Y3Ir2Ge3 (Cmcm), 193Ir Mössbauer spectrum by r2SCAN -> Ir isomer shift relative to Ir metal 0.48 mm/s
Rb2PbBr4 (Pbam) by r²SCAN+rVV10 -> band center ε_4p − E_VBM of occupied Br states -1.48 eV
Mg2OsH4 (Cmcm) by r2SCAN -> splitting of the top two valence bands 0.13 eV
Y3Sb2Se (P-3m1) by r²SCAN+rVV10 -> absorption cross section per unit volume of a small sphere in water from 400 to 700 nm 12 μm²/μm³, absorption cross section per unit volume of a small sphere in water from 700 to 1350 nm 12 μm²/μm³
Mg16ZnAl12 (Cm) by r2SCAN -> avg. Bader charge (Mg) 1.39 e, avg. Bader charge (Zn) -1.41 e, avg. Bader charge (Al) -1.74 e
LaScAs (P4/nmm) by r²SCAN+rVV10 -> L* 68, redness (a*) 1, b* 7, C* 7
La6RuIr (R-3) by r2SCAN -> ⟨V_Bader⟩(La) 35.1 Å³, ⟨V_Bader⟩(Ru) 34.8 Å³, ⟨V_Bader⟩(Ir) 37.0 Å³
FrZnNiF6 (Imma) by r²SCAN+U -> net magnetic moment μ 0.00 μB/atom
Ce3NiGe2 (Pnma) by r2SCAN -> formation energy -0.77 eV atom⁻¹
KBC3F5 (P2_1/c) by r2SCAN -> hole effective mass along a 5.7 m₀
AgAu2Cd4 (R-3m) by r2SCAN -> resistivity–mean free path product along the worst axis 14.8 ×10⁻¹⁶ Ω m²
Fe3TiO6 (P1) by r²SCAN+SOC -> magnetocrystalline anisotropy K 0.97 MJ/m³, E_MAE 0.21 meV per magnetic atom, μ₀H_a 5.4 T, magnetic hardness parameter √(K/(μ₀M_s²)) 2.45, upper bound on (BH)_max 40 kJ/m³, μ₀M_spin 0.45 T